formula; symmetry; case; functional; remark; E_rel (reference: Cm ordering, 61% unlike pairs) [meV/atom]
ordered In0.5Ga0.5As; No. 8; Cm ordering, 44% unlike pairs; DFT-LDA; doubtful: it includes the strain energy of another functional's geometry; 8.130
ordered AlAs0.5Sb0.5; No. 8; Cm ordering, 44% unlike pairs; PBE+D3; doubtful: it includes the strain energy of another functional's geometry; 9.900